DFT results

Crystal	Space group	Functional	Remark	Result
Sc2MgCo	P4/mmm	r²SCAN	-	magnetization M 0.26 μB per atom
CeLi₂Cs₂S₄	C2/m	r2SCAN+rVV10	-	magnitude of the Li quadrupole coupling constant 0.058 MHz; highest ν_NQR(Li) 0.033 MHz; electric field gradient Vzz at Ce 10.2 ×10²¹ V/m²; ηQ(Ce) 0.19
Sn₄CuPt₂	R-3m	r²SCAN	-	shear elastic modulus 34.2 GPa; Young's modulus of elasticity 92.6 GPa; Poisson's ratio 0.35; D_calc 10.5 g/cc; bulk modulus −V(∂P/∂V) 104 GPa; universal anisotropy index A^U 0.30
RbCrGe2Cl8	P-3	r2SCAN+U+rVV10	-	convex hull distance ΔE_hull 37 meV per atom; D_calc 3.08 g/cc
NaSmCoWO6	P21	r2SCAN+U	4f levels left out; 4f moments left out	slope of Eg versus pressure -20.7 meV/GPa; theoretical slope of Eg versus the natural logarithm of volume 2.96 eV; theoretical dE_g^dir/d ln V 2.66 eV; d ln M/d ln V 0.02; bulk modulus −V(∂P/∂V) 143 GPa
PtCaP₂O₇	Imma	r2SCAN shifted to the HSE06 gap	-	theoretical absorption edge offset above Eg 2.17 eV; direct optical absorption onset E_onset at 10 μm⁻¹ 4.23 eV; direct contribution to the absorption coefficient at 589 nm 0.072 per μm; ideal solar cell efficiency for a 0.5 μm thick absorber with direct absorption only 0.7 %
VTlBr₄	C2/m	r2SCAN+U+rVV10	-	in-plane electron effective mass 1.6 m_e; DOS effective mass md* of the conduction band 5.3 m_e; effective density of states in the conduction band at 300 K 3e+20 cm^-3; energy distance to the next-lowest conduction band with the same spin orientation 1.30 eV; separation between Ec↑ and Ec↓ 1.48 eV; effective mass of a hole (m*h) 2.7 m_e
Al₃MoSc₄	I4/mmm	r²SCAN	-	stiffness coefficient c11 192 GPa; stiffness coefficient c12 13.3 GPa; stiffness coefficient c13 71.4 GPa; stiffness coefficient c33 136 GPa; stiffness coefficient c44 82.7 GPa; stiffness coefficient c66 30.1 GPa
CrV₇	I4/mmm	r²SCAN	-	magnetization M 0.00 μB per atom
Sb3As2	R-3m	r2SCAN+rVV10	-	unscreened plasma energy of the conduction electrons 10.37 eV; lowest plasmon energy ħω_pl 5.65 eV; Q_LSP (−ε′/ε″) at 633 nm 3.9; percentage of solar radiation absorbed by an opaque slab 8 %; light transmittance τv of a 10 nm layer 15 %; energy width ΔE of the hyperbolic window 0.00 eV
AgBa₂Ge	P2₁/m	r²SCAN	-	electric field gradient Vzz at Ag 16.3 ×10²¹ V/m²; ηQ(Ag) 0.85; electric field gradient Vzz at Ge -5.48 ×10²¹ V/m²; ηQ(Ge) 0.30; magnitude of the Ge quadrupole coupling constant 26.0 MHz; highest ν_NQR(Ge) 4.30 MHz
Nb₃InTe₃	P2₁/m	r2SCAN+rVV10	-	In 5s projected DOS at the Fermi level (states/eV per In atom) 0.082; In 5p projected DOS at the Fermi level (states/eV per In atom) 0.11; Nb 4d projected DOS at the Fermi level (states/eV per Nb atom) 0.64; Te 5s projected DOS at the Fermi level (states/eV per Te atom) 0.006; Te 5p projected DOS at the Fermi level (states/eV per Te atom) 0.17